Simulation summary

- C (Fd-3m), Ce on C's site, neutral, 1e20 defects/cm³: PBEsol (partly with r2SCAN force constants) + T-matrix and Boltzmann transport (remark: the same calculation in r2SCAN missed its lab check; from a small supercell, whose images affect the defect strongly) mean phonon-defect scattering rate from the force-constant change alone (4 THz) 4.8 ns⁻¹, mean phonon-defect scattering rate from the force-constant change alone (6 THz) 49 ns⁻¹, mean phonon-defect scattering rate from the force-constant change alone (8 THz) 560 ns⁻¹, mean phonon-defect scattering rate from the force-constant change alone (12 THz) 160 ns⁻¹, mean phonon-defect scattering rate from the force-constant change alone (16 THz) 160 ns⁻¹, mean phonon-defect scattering rate from the force-constant change alone (24 THz) 130 ns⁻¹
- beta-Ga2O3 (C2/m), P_Ga, q = +2 defects at 1x10^20 cm^-3 on fourfold (tetrahedral) Ga sites, ignoring scattering from mobile carriers: r2SCAN + T-matrix and Boltzmann transport (remark: this method missed its lab check on dopants that give free carriers; the defect's scattering is probably a little low; the longest shear waves are probably too slow) mean phonon-defect scattering rate from the force-constant change alone (1 THz) 0.39 ns⁻¹